DFT results

compound, symmetry, system, functional, remark, result, observed
BaYCuS₃, Cmcm, valence-band holes, HSE06 with spin–orbit coupling, -, highest power factor over relaxation time (300 K) 9.1 ×10¹⁰ W/(m K² s); highest power factor over relaxation time (600 K) 24 ×10¹⁰ W/(m K² s); highest power factor over relaxation time (900 K) 36 ×10¹⁰ W/(m K² s), -
ZnPd₂PtO₆, Cmmm, at 300 K, r²SCAN, -, frequency below which heat is carried (50%) 66 cm-1; frequency below which heat is carried (90%) 257 cm-1, -
EuNi₂Si₂, I4/mmm, -, PBEsol, -, "plasma energy (carriers by spin, each) 2.8 eV; states at Fermi level (carriers by spin, each) 0.49 per eV per atom; electron phonon coupling lambda (carriers by spin, each) 0.28; transport electron phonon coupling (carriers by spin, each) 0.32", -
LaMg2NbN4, Pmn21, -, r²SCAN, -, largest longitudinal e 1.12 C/m²; largest longitudinal d 14.3 pC/N; largest shear d 18.3 pC/N; size of hydrostatic d 1.2 pC/N; largest longitudinal g 89.3 mV m/N; largest thickness coupling k2 5.3 %, -
ε-Ti2N, P42/mnm, -, r²SCAN, -, mean on site force constant (Ti) 232 N/m; mean on site force constant (N) 253 N/m, -
CuGa₅S₈, C2, -, r²SCAN, signs depend on the cell's orientation, Pockels coefficient (r41) -0.56 pm/V; Pockels coefficient (r52) -0.47 pm/V, -
antifluorite Mg2Ge, Fm-3m, -, r²SCAN, -, energy above hull 0.0 meV/atom; cohesive energy 2.79 eV/atom; density 3.12 g/cm³, density 3.086 g/cm³
ZnTi(BO₃)₂, P2₁/c, -, r²SCAN, -, rms displacement along one axis at 0 K (Zn) 0.045 Å; rms displacement along one axis at 0 K (Ti) 0.039 Å; rms displacement along one axis at 0 K (B) 0.052 Å; rms displacement along one axis at 0 K (O) 0.054 Å, -
VTe2, C2/m, "Te 3d core level, reference: NiTe2, in space group 164", r²SCAN, -, binding energy from the Fermi level 571.97 eV; binding energy shift -0.65 eV; initial state part of the shift -0.90 eV; screening part of the shift 0.25 eV, -
Ca₆TeSe₅, C2/m, valence-band holes, r2SCAN with spin–orbit coupling, -, highest power factor over relaxation time (300 K) 5.6 ×10¹⁰ W/(m K² s); highest power factor over relaxation time (600 K) 15 ×10¹⁰ W/(m K² s); highest power factor over relaxation time (900 K) 24 ×10¹⁰ W/(m K² s), -
Sr₂TiSnO₆, C2/m, -, r²SCAN, -, strongest infrared line 261 cm-1; strongest infrared line's intensity 2180 km/mol; total infrared intensity 12321 km/mol; highest polar longitudinal frequency 762 cm-1, -
BaSr₃Zr₄O₁₂, Pm, -, r²SCAN, -, vibrational free energy (50 K) 55 meV/atom; vibrational free energy (100 K) 52 meV/atom; vibrational free energy (200 K) 41 meV/atom; vibrational free energy (298 K) 20 meV/atom; vibrational free energy (600 K) -81 meV/atom; vibrational free energy (1000 K) -271 meV/atom, -
LiNiO₂ (lithium nickelate), C2/m, -, r2SCAN+U, -, nearest neighbours (Ni–O) 1.89 Å; nearest neighbours (Li–O) 2.09 Å, -
Mg₁₄ZnCoO₁₆, Pmmm, -, r2SCAN+U and HSE06, -, highest polar longitudinal frequency 708 cm-1, -
CdO (cadmium(II) oxide), P6₃mc, -, r²SCAN, -, mean phonon frequency 254 cm-1; Debye temperature of the mean phonon frequency 488 K; widest phonon gap 147 cm-1; zero point energy 47.3 meV/atom; isochoric specific heat at 298 K 0.331 J/(g K), CdO (Fm-3m): Debye temperature 450 K
matlockite-type BaClF, P4/nmm, holes, r2SCAN with spin–orbit coupling, -, Seebeck coefficient at 600 K (doping 1e+18 per cm³) 773 μV/K; Seebeck coefficient at 600 K (doping 1e+19 per cm³) 575 μV/K; Seebeck coefficient at 600 K (doping 1e+20 per cm³) 379 μV/K; Seebeck coefficient at 600 K (doping 1e+21 per cm³) 201 μV/K, -